amorphous HfO₂ sandwiched between Ti₃AlC(001) electrodes, O atom (bonded to 3 Hf at 2.03 to 2.29 Å; 3.3 Å from the defect's centre; 4.4 Å into the amorphous HfO2 from the electrode's outer plane) at interstitial O (1.8 Å into the amorphous HfO2 from the electrode's outer plane) in a stack / PBEsol ΔSCF on r²SCAN geometries (remark: atoms' shifts narrowly missed their lab check; one small model of the interface; the stack's own moments are left out; the shift's zero is unsure by a few tenths of an eV) / O 1s core-level shift (CLS) referenced to the average binding energy 3 to 5.5 Å from the metal in amorphous HfO₂ with the defect absent: 0.19 eV / initial-state component of the O 1s CLS vs. the mean line in defect-free a-HfO₂ at 3–5.5 Å from the metal: 0.24 eV / final-state contribution to the O 1s core-level shift relative to the average line 3 to 5.5 Å from the metal in defect-free amorphous HfO₂: -0.05 eV
diamond (C), substitutional indium, charge +1, spin 1, about C3v symmetry, nucleus: C with 4 C at 1.52 to 1.54 Å, 3.67 Å from the atom with the most spin, mean of 6 alike / r²SCAN on HSE06 geometries / atomic spin population (Voronoi partitioning): 0.013 electrons
Ni (bulk) (Fm-3m), etch reaction Ni(s) + 2 HCl(g) + PMe3(g) → NiCl2(PMe3)(g) + H2(g) / rev-vdW-DF2//r²SCAN+rVV10 (remark: only r2SCAN+rVV10 has a lab check's verdict; a structure isn't fully relaxed; another spin state is close in energy) / overall reaction energy per removed atom: -0.51 eV
NbAs (I41md), free-standing 0.68 nm thick (112) film, 6 atomic layers, unlike faces with the top one Nb-terminated, with 3.2 H atoms/nm² adsorbed in an ordered layer on the top face, 300 K, current along [11-1] / PBEsol on rescaled r²SCAN geometries (remark: not checked against measurements; functionals differ widely on its moments) / ballistic conductance divided by width (Gb/W): 3.04 G₀/nm / ballistic electrical conductance divided by cross-section area: 0.350 ×10¹⁵ S/m² / ballistic G/A as a fraction of the bulk value: 10.7 / bulk-normalized conductivity (CRTA, same τ as bulk): 5.26 / majority-spin fraction of the ballistic conductance: 52 % / ballistic conductance normalized to the clean-film value in the same crystallographic direction: 0.834
diffusion of the pair of substitutional Ta and a vacancy on Si sites along the coincidence interface of tetragonal MoSi2(110) with Ti-terminated TiN(111), domain-matched at 4:9 surface unit cells, 0.1° twist, TiN carrying strains of 0.9% and 0.6% / DFT-PBEsol (remark: the same calculation in r2SCAN missed its lab check; an idealized interface; may be too low, as the bulk's cell is small) / defect segregation energy, E_seg, from the MoSi₂ bulk to the boundary (negative for attraction): -1.29 eV
amorphous Ga2O3, O atom (bonded to 3 Ga; 3.64 Å from the defect) at an O vacancy holding one H (charge -1; as H on metal; the missing O was bonded to 3 Ga; nearest metals Ga at 1.9 Å, Ga at 2.0 Å, Ga at 2.2 Å, Ga at 3.0 Å and Ga at 3.2 Å) / DFT-r2SCAN (remark: such values missed their lab check; a learned potential made the glass; metals trap two of the electrons) / ¹⁷O quadrupolar coupling constant C_Q: 5.35 MHz / EFG tensor asymmetry: 0.72
diamond cubic Si (Fd-3m), Pt on Si's site next to Sb on Si's site, charge 0, spin 1/2, about Cs symmetry, nucleus: Pt with 3 Si at 2.30 to 2.33 Å and 1 Sb at 2.55 Å, part of the defect and with the most spin / DFT-HSE06 (remark: transition-metal guests' couplings missed their lab check; much of the isotropic part may be the PAW potential's error; the orbital term is left out, and may be large) / ¹⁹⁵Pt hyperfine A-tensor eigenvalue closest to zero: 295 MHz / middle-magnitude principal ¹⁹⁵Pt HFCC: -616 MHz / ¹⁹⁵Pt principal hyperfine coupling constant (largest in magnitude): -617 MHz / core contribution to the ¹⁹⁵Pt Fermi-contact term (A1c): -113 MHz
amorphous In-Zn oxide (In:Zn = 1:3), O atom (bonded to 4 Zn; 3.77 Å from the defect) at an O vacancy with one H 3.2 Å away (charge -1; as H on metal; the missing O was bonded to 4 Zn; the metals nearest to the vacant site are Zn at 1.5 Å, Zn at 1.6 Å, Zn at 2.0 Å, Zn at 2.7 Å and Zn at 3.2 Å) / LAK on r²SCAN geometries (remark: such values missed their lab check; a learned potential made the glass; it may ionize in a larger cell; metals trap two of the electrons, and in HSE06 such forms are almost never as stable as charge +1) / ¹⁷O quadrupolar coupling constant C_Q: 2.27 MHz
SiC (P6₃mc), 6H phase, sheared along [1̄21̄0] on (101̄0), remaining stresses zero / DFT-r2SCAN / E_strain at shear strain γ = 1.4%: 1.3 meV per atom / E_strain at shear strain γ = 3.5%: 8.2 meV per atom / E_strain at shear strain γ = 7%: 32.4 meV per atom / E_strain at shear strain γ = 10.5%: 71.7 meV per atom / E_strain at shear strain γ = 14%: 124.8 meV per atom / E_strain at shear strain γ = 17.5%: 190.0 meV per atom
a-InGaZnO (In:Ga:Zn = 2:1:2), O atom (neighbours Zn at 1.89 Å (which has 3 O), In at 2.05 Å (5 O), In at 2.13 Å (5 O); H at 2.23 Å; 1.83 Å from the defect) at an O vacancy with one H 3.5 Å away (charge -1; as H on metal; the missing O was bonded to 1 In, 1 Ga and 1 Zn; the metals nearest to the vacant site are Zn at 1.7 Å, In at 1.9 Å, In at 2.4 Å, Zn at 3.3 Å and In at 3.4 Å) / LAK on r²SCAN geometries (remark: such values missed their lab check; a learned potential made the glass; it may ionize in a larger cell; metals trap two of the electrons, and in HSE06 such forms are almost never as stable as charge +1) / ¹⁷O quadrupolar coupling constant C_Q: 2.81 MHz / EFG tensor asymmetry: 0.42
β-Si₃N₄(0001) with surface densities of 6.0 nm⁻² for NH₂ and 6.0 nm⁻² for NH, band of the antisymmetric Hf-N stretch of NH2 bonded to Hf (mixed with the rock of NH2 bonded to Hf; one mode per cell) at the reacting site after the step N-Hf(NH2)(NEtMe)2* + NH3 → N-Hf(NH2)2(NEtMe)* + HNEtMe (earlier: Hf(NEtMe)4 binds at N-H and loses NEtMe as HNEtMe, then NH3 replaces the grafted group's NEtMe with NH2, releasing HNEtMe), supercell cross-section 1.5 nm² / r²SCAN+rVV10 (remark: such values missed their lab check in r2SCAN+rVV10; the product may have lower forms; less sure, as it couples to atoms that were held) / harm. freq.: 527 1/cm
initially adsorbate-free Al(111) slab with Cl added at an areal density of 1.2 nm⁻², recoil ejection of Cl from the surface, Cl knocked outward at 0° to the surface normal, no atom higher, 1 Cl-Al bond to the substrate, 0.83 nm² supercell at 0 K / PBEsol on r²SCAN geometries (remark: the same calculation in r2SCAN missed its lab check on differences between elements' cohesive energies) / energy cost of removing a neutral chlorine atom with all atomic positions fixed: 3.74 eV
MgO, zinc-on-magnesium substitution, charge +1, spin 1/2, about D2h symmetry, nucleus: O with 5 Mg at 2.09 to 2.11 Å and 1 Zn at 2.13 Å, 2.94 Å from the atom with the most spin, mean of 2 alike / PBEsol on HSE06 geometries (remark: not a gapped ground state in this method) / ¹⁷O A_iso: 0.75 MHz / ¹⁷O anisotropic HFCC A_aniso (A∥ = A_iso + 2A_aniso): -3.27 MHz / eQV_zz/h at the ¹⁷O nucleus: -1.57 MHz / atomic spin population (Voronoi partitioning): 0.021 electrons
AlN, silver-on-aluminum substitution, charge 0, spin 1, about C1 symmetry, nucleus: Ag with 4 N at 2.12 to 2.17 Å, part of the defect, 2.17 Å from the atom with the most spin / PBEsol on HSE06 geometries / atomic spin population (Voronoi partitioning): 0.468 electrons
non-crystalline Ga-Zn oxide of metal composition Ga:Zn = 1:5, O atom (bonded to 3 Zn at 1.87 to 1.93 Å), melt-quench model no. 5, without defects / DFT-r2SCAN (remark: such values missed their lab check; a learned potential made the glass) / ¹⁷O quadrupolar coupling constant C_Q: 2.77 MHz / EFG tensor asymmetry: 0.09
amorphous silicon nitride with excess silicon and 13 at.% incorporated H (SiN:H, simulated as Si₅₂N₅₆H₁₆), reaction Si-Si + HCl → Si-Cl + H-Si of one molecule with one Si-Si bond, at one 2.43 Å bond picked for a low transition state, with the attacked Si bonded to 1 H, 2 N and 1 Si, and the leaving Si to 3 N and 1 Si at angles of 91°, 98° and 145° to the bond, in the product / r²SCAN+rVV10 (remark: the glass is a bond-switching model) / Bader charge on the attacked Si atom: 2.92 e / QTAIM charge of the leaving Si atom: 2.98 e / net atomic charge of the molecule's Cl from Bader analysis: -0.74 e / Bader effective charge of the H atom that undergoes transfer: -0.67 e
an NbOI2-type monolayer of NbOFCl (Cl and F on alternate bridges, with the metals paired across Cl), in a form with the metals paired across the other halogen, from a polar start, on its own relaxed lattice / DFT (LDA) (remark: not checked against measurements; it has no polar well) / energy relative to the polar phase: 554.40 meV per 8-atom cell
Co(CH₂CHCH)(a) → Co(a) + CH₂CHCH(a) on the (110) face of CoSi₂ exposing both Co and Si / rev-vdW-DF2 (remark: this method puts whole depositions too far uphill) / surface reaction energy ΔE, each adsorbate in its own cell: -0.74 eV
thallium-doped 4H-SiC (P6_3mc) containing 3.0×10²¹ cm⁻³ of substitutional Tl_Si (6.25% of that sublattice), ordered array of neutral impurities on hexagonal (h) sites, 4 nearest-neighbor C, pure host's r2SCAN lattice, local symmetry 3m, spin-orbit coupling neglected / HSE06 on r²SCAN geometries (remark: not checked against measurements) / calculated energy gap of the pure host crystal: 3.137 eV
Ge–Ge bond breaking in Ge(GeH₃)₂(OH)–GeH₃ by F⁻ accompanied by NH₄⁺ in aqueous medium, a molecular model of germanium, with 3 extra waters treated explicitly, 1 mol L⁻¹ preassembled etchant, direct pathway involving no adduct / ωB97M-V/C-PCM//B3LYP-D4 (remark: this method missed its lab check) / G_rel of the reactant complex (RC) at 25 °C, with the infinitely separated reactants set to zero: 34.0 kJ mol⁻¹ / free energy at 25 °C of the bond-cleaved intermediate with a new group on the centre, relative to the isolated reactants: 113.7 kJ mol⁻¹ / ΔG(separated reactants → TS2) at 25 °C (H transfer): 129.5 kJ mol⁻¹ / free energy of the product complex with respect to the isolated reactants at 25 °C: 37.7 kJ mol⁻¹
a-InGaZnO (In:Ga:Zn = 5:1:3), In atom (bonded to 6 O; 2.49 Å from the defect) at interstitial H (charge -1; as a hydroxyl; nearest metals In at 2.5 Å, In at 2.5 Å, Zn at 2.5 Å, In at 2.6 Å and In at 2.7 Å) / DFT-r2SCAN (remark: such values missed their lab check, which had only other elements; a learned potential made the glass; it may ionize in a larger cell; metals trap two of the electrons, and in HSE06 such forms are almost never as stable as charge +1; includes a lasting rearrangement of the glass) / ¹¹⁵In quadrupolar coupling constant C_Q: 109 MHz / EFG tensor asymmetry: 0.40
non-crystalline In-Ga oxide of metal composition In:Ga = 1:5, O atom (bonded to 1 In and 2 Ga; 3.61 Å from the defect) at an O vacancy (charge +2; the missing O was bonded to 1 In and 2 Ga; nearest metals Ga at 2.5 Å, In at 2.7 Å, In at 3.4 Å, Ga at 3.6 Å and Ga at 3.7 Å) / HSE06 on r²SCAN geometries (remark: such values missed their lab check; a learned potential made the glass; includes a lasting rearrangement of the glass) / ¹⁷O quadrupolar coupling constant C_Q: 6.86 MHz
wurtzite GaN (P63mc), Sn on Ga's site next to interstitial F, charge +1, spin 1/2, about C1 symmetry, nucleus: F with 1 Ga at 1.90 Å, 1 N at 2.16 Å and 1 Sn at 2.23 Å, part of the defect, 2.16 Å from the atom with the most spin / DFT-HSE06 / atomic spin population (Voronoi partitioning): 0.061 electrons / atomic s spin population ρs (PAW sphere): 0.003 electrons / p contribution to the site's PAW-sphere spin magnetisation: 0.051 electrons
amorphous-phase ZrSiO₄, one H2 molecule / PBE0-D3(BJ) on r²SCAN+rVV10 geometries (remark: not checked against measurements; a learned potential made the glass) / activation energy for permeation, from the gas phase to the top of the easiest path through the glass (median of 5 cells): 0.83 eV / 5-cell median of the bottleneck energy on the easiest diffusion path through the glass, relative to the most stable site: 0.99 eV